Simulation summary

A Ga atom (with a share of the trapped electrons; neighbours O at 1.82, 1.88 and 1.94 Å; nearest metal Zn at 2.45 Å; 1.28 Å from the defect) at an O vacancy (charge 0; the missing O was bonded to 1 In, 1 Ga and 2 Zn; nearest metals Ga at 1.3 Å, Zn at 1.8 Å, Zn at 1.9 Å, In at 2.4 Å and In at 3.3 Å) in amorphous oxide with a metal composition of In:Ga:Zn = 2:3:1 was studied in r²SCAN (remark: such values missed their lab check; a learned potential made the glass), where its ⁷¹Ga NMR quadrupolar coupling parameter C_Q equals 20.6 MHz and its EFG asymmetry parameter η equals 0.46.
A Ga atom (bonded to 4 O; 3.70 Å from the defect) at an O vacancy holding one H (charge -1; as H on metal; the missing O was bonded to 1 Ga and 3 Zn; nearest metals Zn at 1.8 Å, Zn at 1.9 Å, Zn at 1.9 Å, Ga at 2.3 Å and Zn at 3.2 Å) in a-GaZnO (Ga:Zn = 1:2) was studied in HSE06 on r²SCAN geometries (remark: such values missed their lab check; a learned potential made the glass; metals trap two of the electrons, and in HSE06 such forms are almost never as stable as charge +1; the sign means little, as η is near 1), where its ⁷¹Ga NMR quadrupolar coupling parameter C_Q equals -13.7 MHz.
A Ga atom (bonded to 4 O; 3.76 Å from the defect) at an O vacancy (charge +2; the missing O was bonded to 3 Ga; nearest metals Ga at 2.2 Å, Ga at 2.6 Å, Ga at 2.6 Å, Ga at 3.1 Å and Ga at 3.2 Å) in a-InGaO (In:Ga = 1:2) was studied in HSE06 on r²SCAN geometries (remark: such values missed their lab check; a learned potential made the glass; includes a lasting rearrangement of the glass), where its ⁷¹Ga NMR quadrupolar coupling parameter C_Q equals -10.4 MHz.
Within r²SCAN, a Ga atom (bonded to 4 O at 1.80 to 1.91 Å) in amorphous In-Ga-Zn oxide (In:Ga:Zn = 1:4:1) (defect-free, quenched sample 6) (remark: such values missed their lab check; a learned potential made the glass; the sign means little, as η is near 1) is found to have a ⁷¹Ga NMR quadrupolar coupling parameter C_Q of 21.5 MHz and an EFG asymmetry parameter η of 0.98.